DFT results

- reaction intermediate of HfF₄ + AlCl₃ → HfClF₃ + AlCl₂F (ligand exchange, gas phase), singlet state, old and new bonds both present: ωB97X-D3(BJ) entropy at 298 K and 1 bar relative to the separated reactants -151.7 J/(mol K), total Hirshfeld charge on the first reactant's atoms -0.01 e
- the reactant complex of the gas-phase abstraction WOF4 + CH3 → WOF3 + CH3F, doublet: ωB97X-D3(BJ) entropy at 298 K and 1 bar relative to the separated reactants -106.0 J/(mol K), W-C distance (additional bond between the two reactants) 2.82 Å, W-C Mayer bond order (additional bond between the two reactants) 0.28, total Hirshfeld charge on the first reactant's atoms -0.13 e, net spin population on the first reactant's atoms 0.15
- product complex (PC) for the ligand exchange MoOF$_4$(g) + AlH$_3$(g) → MoH(O)F$_3$(g) + AlH$_2$F(g), spin singlet: ωB97X-D3(BJ) (ωB97X-V for some structures) entropy at 298 K and 1 bar relative to the separated reactants -126.4 J/(mol K)
- an intermediate of the gas-phase ligand exchange Pt(CH2CHCH2)2 + AlCl3 → Pt(CH2CHCH2)Cl + Al(CH2CHCH2)Cl2, singlet, with both the old and the new bonds: ωB97X-D3(BJ) entropy at 298 K and 1 bar relative to the separated reactants -165.6 J/(mol K), total Hirshfeld charge on the first reactant's atoms 0.31 e
- complex between the products Ir(HCOO)(CO)$_3$ and CH$_3$CHCH$_2$ of the gas-phase Ir(CH$_2$CHCH$_2$)(CO)$_3$ + HCOOH protolysis, spin singlet: ωB97X-D3(BJ) entropy at 298 K and 1 bar relative to the separated reactants -170.5 J/(mol K), total Hirshfeld charge on the first reactant's atoms 0.28 e
- reactant complex of the gas-phase ligand exchange MoO2I2 + SiH3N(CH3)2 → MoO2(N(CH3)2)I + SiH3I, spin singlet: ωB97X-D3(BJ) entropy at 298 K and 1 bar relative to the separated reactants -199.4 J/(mol K), total Hirshfeld charge on the first reactant's atoms -0.18 e
- entrance-channel complex of the gas-phase RuCl₂(CO)₃ + SiH₃ → RuCl(CO)₃ + SiH₃Cl abstraction, S = 1/2: ωB97X-D3(BJ) entropy at 298 K and 1 bar relative to the separated reactants -144.8 J/(mol K), Ru-Si distance (additional bond between the two reactants) 2.42 Å, Ru-Si Mayer bond order (additional bond between the two reactants) 0.82, total Hirshfeld charge on the first reactant's atoms 0.07 e, net spin population on the first reactant's atoms 0.96
- the reactant complex of the gas-phase reaction WCl5 + SiH3NHSiH3 → W(N(SiH3)2)Cl4 + HCl, doublet; second reactant: a molecular model of an imide bridge; surface modeled: silicon nitride: ωB97X-D3(BJ) entropy at 298 K and 1 bar relative to the separated reactants -197.1 J/(mol K), total Hirshfeld charge on the first reactant's atoms -0.12 e, net spin population on the first reactant's atoms 0.97
- the product complex of the gas-phase silylation Co(acac)2 + SiH4 → Co(SiH3)(acac) + Hacac, quartet; Hacac: acetylacetone (enol), acac: acetylacetonate: ωB97X-D3(BJ) entropy at 298 K and 1 bar relative to the separated reactants -112.0 J/(mol K), total Hirshfeld charge on the first reactant's atoms 0.12 e, net spin population on the first reactant's atoms 2.90
- entrance-channel complex of the gas-phase Rh(CH$_2$CHCH$_2$)$_3$ + HCOOH → Rh(CH$_2$CHCH$_2$)$_2$(HCOO) + CH$_3$CHCH$_2$ protolysis, spin singlet: ωB97X-D3(BJ) entropy at 298 K and 1 bar relative to the separated reactants -158.8 J/(mol K), total Hirshfeld charge on the first reactant's atoms 0.05 e
- entrance-channel complex of the gas-phase ZrF$_4$ + CH$_3$OH → Zr(CH$_3$O)F$_3$ + HF protolysis, spin singlet: ωB97X-D3(BJ) entropy at 298 K and 1 bar relative to the separated reactants -131.3 J/(mol K), total Hirshfeld charge on the first reactant's atoms -0.25 e
- reactant complex of the gas-phase addition MoO2(acac)2 + H2O → MoO(acac)2(OH)2, singlet; acac: acetylacetonate: ωB97X-D3(BJ) entropy at 298 K and 1 bar relative to the separated reactants -125.5 J/(mol K), total Hirshfeld charge on the first reactant's atoms 0.06 e
- intermediate complex in the ligand exchange MoO$_2$Br$_2$ + BH$_3$ → MoH(O)$_2$Br + BH$_2$Br in the gas phase, S = 0, new bonds formed and old bonds not yet broken: ωB97X-D3(BJ) entropy at 298 K and 1 bar relative to the separated reactants -149.3 J/(mol K), Mo-B distance (additional bond between the two reactants) 2.37 Å, Mo-B Mayer bond order (additional bond between the two reactants) 0.33, Mo-H distance (additional bond between the two reactants) 2.17 Å, Mo-H Mayer bond order (additional bond between the two reactants) 0.16, total Hirshfeld charge on the first reactant's atoms 0.15 e
- the reactant complex of the gas-phase insertion SiCl(CH3)3 + SiH2 → CH3Si(CH3)2SiH2Cl, singlet: ωB97X-D3(BJ) entropy at 298 K and 1 bar relative to the separated reactants -130.3 J/(mol K), total Hirshfeld charge on the first reactant's atoms 0.24 e
- product complex of the gas-phase reaction Hf(MeCp)2(CH3)2 + Si(OH)2(OSiH3)2 → Hf(OSi(OH)(OSiH3)2)(MeCp)(CH3)2 + MeCpH, singlet; second reactant: a molecular model of a geminal silanol; surface modeled: silica; MeCpH: 1-methylcyclopentadiene: ωB97X-D3(BJ) entropy at 298 K and 1 bar relative to the separated reactants -162.5 J/(mol K), total Hirshfeld charge on the first reactant's atoms 0.30 e
- intermediate in the gas-phase formation of IrH$_2$Cl(CO)$_2$ from IrCl(CO)$_2$ and H$_2$ via oxidative addition, S = 0, new bonds formed and old bonds not yet broken: ωB97X-D3(BJ) entropy at 298 K and 1 bar relative to the separated reactants -118.7 J/(mol K), total Hirshfeld charge on the first reactant's atoms -0.16 e
- entrance-channel complex of the gas-phase MoCl$_5$ + N$_2$H$_4$ → Mo(NH$_2$NH)Cl$_4$ + HCl protolysis, multiplicity: doublet: ωB97X-D3(BJ) entropy at 298 K and 1 bar relative to the separated reactants -160.4 J/(mol K), total Hirshfeld charge on the first reactant's atoms -0.21 e, net spin population on the first reactant's atoms 1.00
- product complex (PC) for the ligand exchange TiBr$_4$(g) + AlH(CH$_3$)$_2$(g) → TiHBr$_3$(g) + Al(CH$_3$)$_2$Br(g), spin singlet: ωB97X-D3(BJ) entropy at 298 K and 1 bar relative to the separated reactants -159.1 J/(mol K), Br-Al distance (additional bond between the two reactants) 2.46 Å, Br-Al Mayer bond order (additional bond between the two reactants) 0.56, total Hirshfeld charge on the first reactant's atoms 0.02 e
- product complex (PC) for the ligand exchange MoOCl$_4$(g) + AlI$_3$(g) → MoOCl$_3$I(g) + AlClI$_2$(g), spin singlet: ωB97X-D3(BJ) entropy at 298 K and 1 bar relative to the separated reactants -172.7 J/(mol K), Cl-Al distance (additional bond between the two reactants) 2.26 Å, Cl-Al Mayer bond order (additional bond between the two reactants) 0.66, total Hirshfeld charge on the first reactant's atoms 0.07 e
- reactant complex of the gas-phase reaction CH3CH2OH + Si(OH)3(Si(OH)3) → SiH(OH)3 + Si(OH)3(OCH2CH3), singlet; second reactant: a molecular model of an oxygen vacancy, which is an Si-Si bond; surface modeled: silica: ωB97X-D3(BJ) entropy at 298 K and 1 bar relative to the separated reactants -169.1 J/(mol K), total Hirshfeld charge on the first reactant's atoms 0.05 e
- pre-reactive complex in the gas-phase reaction of MoF$_6$ with Si(NH$_2$)$_4$ to give Mo(NH$_2$)F$_5$ and SiF(NH$_2$)$_3$, singlet; second reactant: a molecular model of an amino group; surface modeled: silicon nitride: ωB97X-D3(BJ) entropy at 298 K and 1 bar relative to the separated reactants -162.1 J/(mol K), total Hirshfeld charge on the first reactant's atoms -0.25 e
- the reactant complex of the gas-phase ligand exchange AlH(CH3)2 + SiH3N(CH3)2 → AlH(N(CH3)2)(CH3) + SiH3CH3, singlet: ωB97X-D3(BJ) entropy at 298 K and 1 bar relative to the separated reactants -196.7 J/(mol K), total Hirshfeld charge on the first reactant's atoms -0.29 e
- entrance-channel complex of the gas-phase W(CO)$_5$ + H$_2$O → WH(OH)(CO)$_5$ oxidative addition, spin singlet: ωB97X-D3(BJ) entropy at 298 K and 1 bar relative to the separated reactants -124.8 J/(mol K), total Hirshfeld charge on the first reactant's atoms -0.23 e
- reactant complex of the gas-phase reaction HfCpCl3 + Si(OCH3)(OSiH3)3 → Hf(CH3O)Cl3 + Si(OSiH3)3(cyclo[CHCHCHCHCH]), singlet; second reactant: a molecular model of a methoxy group; surface modeled: silica: ωB97X-D3(BJ) entropy at 298 K and 1 bar relative to the separated reactants -242.5 J/(mol K), total Hirshfeld charge on the first reactant's atoms -0.17 e